Within SevenNet-l3i5 (machine-learned potential), AuLaSeTe [R3̄m] is found to have a B_0 of 34 GPa. CaRh2Zn2B [P4/mmm] was studied in DFT-PBEsol, where its B_0 equals 127 GPa. NiFeMn₂ [Pmm2] was studied in DFT-HSE06, where its B_0 equals 309 GPa. Within DFT-PBEsol, Al₆Pt₄RhCo [I4/mmm] is found to have a B_0 of 182 GPa.